Formula  Space group  System  Method  Work function φ [eV]
La5Sn3  P63/mcm  (10-10) surface, ending in La over La and Sn  DFT-r2SCAN  2.76